formula & symmetry & method & result \\
\hline
Na3Cd4F12 & Im-3 & r²SCAN & unscreened plasma frequency 1.62 eV; v$_F$,rms 1.92 ×10⁵ m/s; figure of merit ρ$_{0λ}$ 36.8 ×10⁻¹⁶ Ω m² \\
Na$_7$H$_5$O & Cmcm & r²SCAN shifted to the HSE06 gap & refractive index n$_a$ at 589 nm 1.66; refractive index n along [010] at λ = 589 nm 1.70; refractive index at 589 nm for light polarized along c 1.71 \\
cubic perovskite AgMgF$_3$ & - & r²SCAN shifted to the HSE06 gap & zero-frequency electronic refractive index 1.57; clamped-ion dielectric permittivity ε(∞) 2.46; 589 nm refractive index 1.58; Abbe's number 61; lowest photon energy with direct absorption coefficient α$_{dir}$ ≥ 1 μm⁻¹ 5.19 eV; calculated absorption onset energy minus bandgap 0.95 eV \\
Th2IrI2 & C2/m & r²SCAN+rVV10 & Re(ε) at 633 nm 7.8; imaginary part of the dielectric function at 633 nm 4.2 \\
Cs$_2$NbF$_6$ & P$\bar{3}$m1 & r²SCAN & absolute value of eQV_zz/h at the niobium nucleus 78.9 MHz; frequency of the uppermost Nb NQR line 13.2 MHz; fluorine electric field gradient (V$_{zz}$) 4.57 ×10²¹ V/m²; EFG asymmetry parameter η at the F site 0.73 \\
SrPd2F6 & C2/m & r²SCAN+rVV10 & strontium electric field gradient (V$_{zz}$) 5.16 ×10²¹ V/m²; EFG asymmetry parameter η at the Sr site 0.26; absolute value of eQV_zz/h at the strontium nucleus 38.1 MHz; frequency of the uppermost Sr NQR line 6.31 MHz \\
Cu$_3$ZnTe$_4$ & P$\bar{4}$3m & r²SCAN & unscreened plasma frequency 4.11 eV; v$_F$,rms 5.30 ×10⁵ m/s; figure of merit ρ$_{0λ}$ 18.0 ×10⁻¹⁶ Ω m² \\
CoNi$_9$Pt$_2$ & P4/mmm & r²SCAN & elastic modulus c$_{11}$ 304 GPa; elastic modulus c$_{12}$ 170 GPa; elastic modulus c$_{13}$ 181 GPa; elastic modulus c$_{33}$ 303 GPa; elastic modulus c$_{44}$ 130 GPa; elastic modulus c$_{66}$ 111 GPa \\
Ba$_4$Ag$_3$Sn & Pmm2 & r²SCAN & absorption cross section per particle volume (C$_{abs}$/V) for a small sphere immersed in water, 400 to 700 nm 30 μm²/μm³; absorption cross section per particle volume (C$_{abs}$/V) for a small sphere immersed in water, 700 to 1350 nm 8.1 μm²/μm³ \\
AgCd$_2$GaS$_4$ & I$\bar{4}$2m & r²SCAN & effective mass of electrons 0.18 m_0 \\
YHfGa$_6$ & P4/mmm & r²SCAN & n(Y 4d) per atom summed over filled states 2.5; mean energy of the filled yttrium 4d states measured from the Fermi level -2.96 eV; n(Hf 5d) per atom summed over filled states 3.3; mean energy of the filled hafnium 5d states measured from the Fermi level -2.97 eV; n(Ga 4s) per atom summed over filled states 1.1; mean energy of the filled gallium 4s states measured from the Fermi level -6.47 eV \\
Sc3In3TiSe8 & R-3m & r²SCAN+rVV10 & n(Se 4p) per atom summed over filled states 4.7; mean energy of the filled selenium 4p states measured from the Fermi level -3.51 eV \\